Computed values

thortveitite-type Cd2V2O7, (110)-oriented surface, slab thickness = 16.3 Å
functional: DFT-PBEsol
surface energy σ: 0.46 J/m2

V2MnCoSb2 (R3m, #160)
functional: DFT (r2SCAN)
effective mass of electrons: 0.57 m0

In3GaSe4 (Pm, #6), atomically thin sheet, 2 ML
functional: r2SCAN+D3(BJ)
remark: doubtful
VBM depth below vacuum: 5.76 eV

ZrTiO4 (Pmn21, #31)
functional: DFT-PBEsol
lattice parameter along the a axis: 3.892 Å
unit-cell parameter b: 6.233 Å
lattice parameter c: 9.265 Å
crystallographic density Dx: 3.001 g/cm3
⟨dNN⟩: 1.885 Å
minimum atomic pair distance r_min: 1.796 Å
lab value: ZrTiO4 (orthorhombic, Pbcn): density = 5.06 g/cm³

PdTa2S3Se3, P replacing Se (PSe) (site 1 of 3) in a sheet, substituted fraction x = 1/9
functional: DFT-PBE
average DOS within approximately ±0.4 eV of the Fermi level: 0.192 states/eV per atom

In2GaPAs2 (Cm, #8), (010)-oriented surface, slab thickness = 6.2 Å
functional: RPBE
VBM depth below vacuum: 4.95 eV

LaPt2Si2 (P4/nmm, #129), Ge replacing Si (GeSi) (4-fold site), 25% Ge doping
functional: DFT-PBE
average DOS within approximately ±0.4 eV of the Fermi level: 0.511 states/eV per atom

HfNbN2 (P-6m2, #187)
functional: PET-OMAD-S (machine-learned potential)
volume per atom: 10.9 A^3/atom

BaSrF4 (R-3m), Ca substituting for Sr, 1 in 4
functional: PET-OMat-S (machine-learned potential)
ΔE_sub: 0.32 eV

Cs2LiGaF6 (P-3m1, #164), neutral Li self-interstitial (Li_i), 30-atom host supercell, chemical potentials taken from the elemental phases
functional: SevenNet-l3i5+D3(BJ) (machine-learned potential)
E_f: -0.84 eV

Cs2SnI6 double perovskite
functional: DFT-PBE
remark: doubtful: it includes the strain energy of another functional's geometry
formation energy from the elements: -1.04 eV atom⁻¹

C49 HfSi2 (Cmcm, #63), (110)-oriented surface, slab thickness = 10.7 Å
functional: DFT-PBE
theoretical bandgap energy: 0.00 eV
lab value: bulk HfSi2 (Cmcm): band gap = 0 eV (metallic, no gap)

ZnO (F-43m, #216), neutral O-site vacancy (VO), 32 atoms per supercell
functional: PBE0
theoretical widest DOS gap near the Fermi level EF: 3.397 eV
theoretical energy separation between the highest filled and lowest empty states: 3.397 eV
lab value: undoped ZnO (zinc blende, F-43m): band gap = 3.27 eV

VTaO4 (Cmmm, #65), (100)-oriented surface, slab thickness = 9.9 Å
functional: SevenNet-l3i5 (machine-learned potential)
surface energy σ: 1.30 J/m2

hexagonal Na3P (P63/mmc), Si substituting for P, 1 in 6
functional: RPBE
total magnetic moment per cell: 1 μ_B
maximum site-projected spin moment: 0.164 μ_B

B2 MgPd, (110)-oriented surface, slab thickness = 6.8 Å
functional: DFT-PBEsol
surface energy σ: 1.37 J/m2

Co3Ge2 (P-6m2), (11-20) surface, 7.7 Å film
functional: MACE-MPA-0 (machine-learned potential)
surface energy σ: 1.45 J/m2

HgTe (P3221), (10-10) surface, 9.6 Å film
functional: WC
CBM depth below vacuum: 3.74 eV
lab value: HgTe (F-43m): electron affinity = 5.5 eV

MnP-type IrSi, (001)-oriented surface, slab thickness = 6.3 Å
functional: DFT-PBEsol
⟨dNN⟩: 2.376 Å
film thickness t from the outermost nuclear positions: 5.210 Å
minimum atomic pair distance r_min: 2.365 Å

CoMn (R-3m, #166), (10-10)-oriented surface, slab thickness = 5.6 Å
functional: DFT-PBEsol
remark: doubtful
work function: 4.81 eV

Al5PAs4 (R3m, #160), (11-20)-oriented surface, slab thickness = 4.0 Å
functional: MACE-MPA-0 (machine-learned potential)
surface energy σ: 0.63 J/m2

ScInO3 (R-3, #148)
functional: SevenNet-l3i5+D3(BJ) (machine-learned potential)
bulk modulus K: 166 GPa

HfVTe4 (P2/m, #10), atomically thin sheet, 1-layer
functional: DFT (LDA)
work function: 5.00 eV

CdAsSe3 (R-3)
functional: optB88-vdW
bulk modulus K: 33 GPa

KO3Br (R3m), (11-20) surface, 14.8 Å film
functional: PBE+D4
CBM depth below vacuum: 2.81 eV

AgBiMo2O8 (I-4)
functional: MACE-MPA-0 (machine-learned potential)
volume per atom: 14.1 A^3/atom

LaSnPb2 (P4/mmm)
functional: PBE+D3(BJ)
bulk modulus K: 56 GPa

Y2InAlO6 (R3, #146)
functional: DFT-PBE
effective mass of electrons: 0.44 m0

Hf2CN (R-3m, #166), P replacing C (PC), 25% P doping
functional: DFT-PBEsol
average DOS within approximately ±0.4 eV of the Fermi level: 0.248 states/eV per atom

PdNi (C2/m), (100) surface, 17.4 Å film
functional: MACE-MPA-0 (machine-learned potential)
surface energy σ: 1.56 J/m2

NbMoS4 (Pmma)
functional: PBE+D3(BJ)
lattice parameter along the a axis: 11.89 Å
unit-cell parameter b: 3.232 Å
lattice parameter c: 5.606 Å

WMoB2 (I-4m2, #119), (100)-oriented surface, slab thickness = 6.2 Å
functional: DFT-PBEsol
work function: 4.60 eV